Calculated properties

PET-MAD-S 1.6 (machine-learned potential) gives Cs2SI4Br2 (I4/mmm) an elastic stiffness c44 of 7.39 GPa, a maximum phonon frequency at Γ (simulation cell) of 273.3 1/cm, an isotropic Poisson ratio (VRH) of 0.264, a longitudinal wave speed cL in a polycrystal of 2.069 km s⁻¹, a vt (polycrystal) of 1.171 km s⁻¹ and a Debye temperature from elastic constants of 113.7 K.

hybrid DFT (HSE06) gives RuPdAs (No. 216) an elastic stiffness c44 of 57.31 GPa, an isotropic Poisson ratio (VRH) of 0.332, a longitudinal wave speed cL in a polycrystal of 5.527 km s⁻¹, a vt (polycrystal) of 2.769 km s⁻¹ and a Debye temperature from elastic constants of 370.9 K.

PET-MAD-S 1.6 (machine-learned potential) gives Cd₂GeSe₄ (No. 82) an elastic stiffness c44 of 21.47 GPa, an isotropic Poisson ratio (VRH) of 0.284, a longitudinal wave speed cL in a polycrystal of 3.237 km s⁻¹, a vt (polycrystal) of 1.778 km s⁻¹ and a Debye temperature from elastic constants of 196.3 K.

PET-OMAD-S (machine-learned potential) predicts that MgZnSe₂ (No. 122) has an elastic stiffness c44 of 27.27 GPa, an isotropic Poisson ratio (VRH) of 0.339, a longitudinal wave speed cL in a polycrystal of 4.307 km s⁻¹, a vt (polycrystal) of 2.128 km s⁻¹ and a Debye temperature from elastic constants of 245.8 K.

PET-OMat-S (machine-learned potential) predicts that Mg₂ScSn (No. 123) has an elastic stiffness c44 of 44.45 GPa, an isotropic Poisson ratio (VRH) of 0.194, a longitudinal wave speed cL in a polycrystal of 5.152 km s⁻¹, a vt (polycrystal) of 3.174 km s⁻¹ and a Debye temperature from elastic constants of 372.7 K.

PET-OMAD-S (machine-learned potential) predicts that LaPtP (No. 187) has an elastic stiffness c44 of 52.11 GPa, an isotropic Poisson ratio (VRH) of 0.309, a longitudinal wave speed cL in a polycrystal of 4.480 km s⁻¹, a vt (polycrystal) of 2.354 km s⁻¹ and a Debye temperature from elastic constants of 286.2 K.

EAM (force field) predicts that W₂MoAl (No. 131) has an elastic stiffness c44 of 94.33 GPa, an isotropic Poisson ratio (VRH) of 0.313, a longitudinal wave speed cL in a polycrystal of 5.903 km s⁻¹, a vt (polycrystal) of 3.081 km s⁻¹ and a Debye temperature from elastic constants of 401.7 K.

PET-MAD-S 1.6 (machine-learned potential) predicts that Ag₅Sn (No. 155) has an elastic stiffness c44 of 24.75 GPa, an isotropic Poisson ratio (VRH) of 0.367, a longitudinal wave speed cL in a polycrystal of 3.435 km s⁻¹, a vt (polycrystal) of 1.573 km s⁻¹ and a Debye temperature from elastic constants of 200.3 K.

PET-MAD-S 1.6 (machine-learned potential) gives ScRu₂P₂ (No. 139) an elastic stiffness c44 of 85.17 GPa, an isotropic Poisson ratio (VRH) of 0.250, a longitudinal wave speed cL in a polycrystal of 6.479 km s⁻¹, a vt (polycrystal) of 3.739 km s⁻¹ and a Debye temperature from elastic constants of 505.4 K.

PET-OMat-S (machine-learned potential) gives LaTi₂InC (No. 123) an elastic stiffness c44 of 31.11 GPa, an isotropic Poisson ratio (VRH) of 0.273, a longitudinal wave speed cL in a polycrystal of 5.207 km s⁻¹, a vt (polycrystal) of 2.910 km s⁻¹ and a Debye temperature from elastic constants of 355.9 K.

PET-OMat-S (machine-learned potential) predicts that LiInS2 (P3m1) has an elastic stiffness c44 of 10.29 GPa and an isotropic Poisson ratio (VRH) of 0.335.

MACE-MPA-0 (machine-learned potential) predicts that Ba₂SrInN (No. 123) has an elastic stiffness c44 of 21.64 GPa, an isotropic Poisson ratio (VRH) of 0.282, a longitudinal wave speed cL in a polycrystal of 3.292 km s⁻¹, a vt (polycrystal) of 1.815 km s⁻¹ and a Debye temperature from elastic constants of 185.2 K.

MACE-MPA-0 (machine-learned potential) predicts that Sr₂CuAuO₄ (No. 123) has an elastic stiffness c44 of 7.43 GPa, an isotropic Poisson ratio (VRH) of 0.362, a longitudinal wave speed cL in a polycrystal of 3.975 km s⁻¹, a vt (polycrystal) of 1.849 km s⁻¹ and a Debye temperature from elastic constants of 247.6 K.

PET-MAD-S 1.6 (machine-learned potential) predicts that Ca₃BPO₃ (No. 194) has an elastic stiffness c44 of 41.35 GPa, an isotropic Poisson ratio (VRH) of 0.218, a longitudinal wave speed cL in a polycrystal of 7.216 km s⁻¹, a vt (polycrystal) of 4.333 km s⁻¹ and a Debye temperature from elastic constants of 561.2 K.

hybrid DFT (HSE06) gives YNiSb (No. 194) an elastic stiffness c44 of 48.59 GPa, an isotropic Poisson ratio (VRH) of 0.304, a longitudinal wave speed cL in a polycrystal of 4.654 km s⁻¹, a vt (polycrystal) of 2.469 km s⁻¹ and a Debye temperature from elastic constants of 298.6 K.

PET-OMat-S+D3(BJ) (machine-learned potential) gives CdGa4Bi4Se (R3m) an elastic stiffness c44 of 15.78 GPa, an isotropic Poisson ratio (VRH) of 0.303, a longitudinal wave speed cL in a polycrystal of 3.089 km s⁻¹, a vt (polycrystal) of 1.641 km s⁻¹ and a Debye temperature from elastic constants of 172.5 K.